Simulation summary

gallium phosphide, complex of sulfur substituting for phosphorus and a hydrogen interstitial (S_P–H_i), 0 charge state, C_3v configuration
functional: HSE06 at r2SCAN's lattice
d(H–Ga) at the defect (64-atom host supercell, 1 k-point): 1.627 Å
mean bond length d_S–Ga from the defect S to its 3 nearest Ga atoms (64-atom host supercell, 1×1×1 k-mesh): 2.366 Å